| compound | symmetry | theory | result |
|---|---|---|---|
| TiB | Cmcm | r2SCAN | unscreened free-electron (Drude) plasma energy 4.71 eV; smallest principal value of unscreened ħω_p 3.38 eV; energy of the lowest plasmon mode 21.02 eV; αs (opaque sample) 49 %; VLT (10 nm film) 31 %; hyperbolic bandwidth 0.15 eV |
| La2Ni3IrSi4 | P4mm | r2SCAN | unscreened free-electron (Drude) plasma energy 4.07 eV; smallest principal value of unscreened ħω_p 2.34 eV; energy of the lowest plasmon mode 15.73 eV; plasmonic figure of merit −ε′/ε″ at 633 nm 0.12; αs (opaque sample) 42 %; VLT (10 nm film) 35 % |